Computed values

| Formula | Space group | Method | Volume [Å³/atom] |
|---|---|---|---|
| Ba4IrCuZn2 | P-6m2 | r2SCAN+rVV10 | 36.4 |
| BaPdPuS3 | P21/m | r2SCAN meta-GGA | 23.6 |